Simulation summary

| compound | space group | system | theory | remark | result |
|---|---|---|---|---|---|
| AlGaScN3 | P3m1 | - | PW91 | - | harmonic mean of the directional hole effective masses 0.694 m0 |
| NaCl-type lithium iodide | - | ε_biax = +0.75% in the (001) plane | PBE | - | harmonic mean of the directional hole effective masses 0.801 m0 |
| t-zirconium(IV) oxide | - | uniaxially strained by +1% along [110] | LDA | doubtful | harmonic mean of the directional hole effective masses 1.520 m0 |
| rock-salt SrSe | Fm-3m | -0.75% uniaxial strain along [001] | MS2 | - | harmonic mean of the directional hole effective masses 0.482 m0; strain energy E_s 0.748 meV per atom; uniaxial stress (tension positive) -0.788 GPa |